Computed values

| compound | system | method | remark | defect charge stable across the Si bandgap [e] |
|---|---|---|---|---|
| interface between SiO2 and Si(001) | Si dangling bond (backed by three Si, a model of the Pb1 centre) with added NH2 near the interface, 0.7 angstroms inside the silicon from interface 2 | HSE06 | one site in one model; shallow levels aren't counted; a lower structure may be missing | 0.00 |